{"compound": "LiUTiS4 (lithium uranium titanium sulfide)", "space_group": "Imma, No. 74", "method": "r²SCAN", "mean Bader basin volume (Li) [Å³]": 4.0, "mean Bader basin volume (U) [Å³]": 19.5, "mean Bader basin volume (Ti) [Å³]": 9.8, "mean Bader basin volume (S) [Å³]": 30.0}
{"compound": "Ni2CoS4 (nickel cobalt sulfide)", "space_group": "Imma, No. 74", "method": "r²SCAN", "mean Bader basin volume (Ni) [Å³]": 10.8, "mean Bader basin volume (Co) [Å³]": 8.9, "mean Bader basin volume (S) [Å³]": 17.9}
{"compound": "zinc-blende CuCl", "space_group": "F-43m", "method": "r²SCAN", "mean Bader basin volume (Cu) [Å³]": 14.4, "mean Bader basin volume (Cl) [Å³]": 24.0}
{"compound": "Mg-Pt-Zn compound Mg2PtZn", "space_group": "Cmcm, No. 63", "method": "r²SCAN", "mean Bader basin volume (Mg) [Å³]": 6.3, "mean Bader basin volume (Pt) [Å³]": 36.3, "mean Bader basin volume (Zn) [Å³]": 18.9}
{"compound": "Ac4IrBr5 (actinium iridium bromide)", "space_group": "Immm, No. 71", "method": "r²SCAN+rVV10", "mean Bader basin volume (Ac) [Å³]": 28.8, "mean Bader basin volume (Ir) [Å³]": 38.5, "mean Bader basin volume (Br) [Å³]": 38.3}
{"compound": "Sc6GaBi2", "space_group": "P-62m", "method": "r²SCAN", "mean Bader basin volume (Sc) [Å³]": 15.1, "mean Bader basin volume (Ga) [Å³]": 37.0, "mean Bader basin volume (Bi) [Å³]": 43.2}
{"compound": "K3Na3SrI8", "space_group": "R-3m", "method": "r²SCAN+rVV10", "mean Bader basin volume (K) [Å³]": 22.5, "mean Bader basin volume (Na) [Å³]": 10.4, "mean Bader basin volume (Sr) [Å³]": 20.4, "mean Bader basin volume (I) [Å³]": 58.7}
{"compound": "MgCd2Br6 (magnesium cadmium bromide)", "space_group": "C2/m, No. 12", "method": "r²SCAN+rVV10", "mean Bader basin volume (Mg) [Å³]": 6.0, "mean Bader basin volume (Cd) [Å³]": 16.7, "mean Bader basin volume (Br) [Å³]": 35.4}
{"compound": "HfCo4Ga", "space_group": "F-43m", "method": "r²SCAN", "mean Bader basin volume (Hf) [Å³]": 13.0, "mean Bader basin volume (Co) [Å³]": 12.5, "mean Bader basin volume (Ga) [Å³]": 14.5}
{"compound": "C6H4BrNO", "space_group": "P21/c, No. 14", "method": "r²SCAN+rVV10", "mean Bader basin volume (C) [Å³]": 9.7, "mean Bader basin volume (H) [Å³]": 5.9, "mean Bader basin volume (O) [Å³]": 17.5, "mean Bader basin volume (N) [Å³]": 14.6, "mean Bader basin volume (Br) [Å³]": 36.1}
{"compound": "Y3ScSe6 (yttrium scandium selenide)", "space_group": "R-3, No. 148", "method": "r²SCAN+rVV10", "mean Bader basin volume (Y) [Å³]": 15.8, "mean Bader basin volume (Sc) [Å³]": 10.6, "mean Bader basin volume (Se) [Å³]": 36.4}
{"compound": "CsTaSe3 (cesium tantalum selenide)", "space_group": "P63mc, No. 186", "method": "r²SCAN+rVV10", "mean Bader basin volume (Cs) [Å³]": 36.0, "mean Bader basin volume (Ta) [Å³]": 13.3, "mean Bader basin volume (Se) [Å³]": 33.8}